First-principles data

* β-Si3N4(0001) surface with 6.0 NH2 groups and 6.0 NH groups per nm², etch step (*N)2(*NH)SiF + HCl(g) + NH3(g) → (*N)2SiClF···*NH2 + NH3(g) (HCl adding across the Si-N back bond (to *NH), with NH3 as the proton's relay), supercell cross-section 1.50 nm²: r2SCAN+rVV10 zero-point vibrational energy (ZPVE) correction to the reaction energy, with reactants and products at infinite separation 0.17 eV
* reaction MoSF(g) + e⁻ → MoS⁻(g) + F(g): PBE0-D3(BJ)//ωB97X-D3(BJ) (remark: not checked against measurements) minimum energy thermochemically required for the reaction at 0 K 3.93 eV
* bare RuAl(110), C atom (bonded to O and Cr, and to 2 Ru and Al of the surface; one of 4 alike) of intact adsorbed Cr(CO)6, coverage 1.00 per nm²: RPBE ΔSCF on r2SCAN+rVV10 geometries (remark: its lab check passed, but had no case like this; at best metastable, as a reacted form is lower) C 1s BE (vs. EF, one-point calibration to experiment) 285.26 eV
* bare Mo(110), tetrakis(dimethylamido)molybdenum adsorbed on a full inhibitor layer of acetylacetone (enol) (bound by Hacac → C5H7O2* + ½ H2; 3.3 per nm²), less one molecule per cell,, 1.54 nm² cell, gas at 10 Pa: transition-state theory on optB88-vdW//r2SCAN+rVV10 (remark: not checked against measurements; with estimated vibrations) log10 θeq of the intact molecule at 250 °C, neglecting reactions -4.7